With the study of a defect (r²SCAN+rVV10, against HSE06's band edges), we obtain for a substitutional Cu impurity at the Si site (Cu<sub>Si</sub>) in As4 Cd1 In2 Si1 (I-42m) a defect's formation energy in mid-gap, under the growth that favours it of 1.86 eV.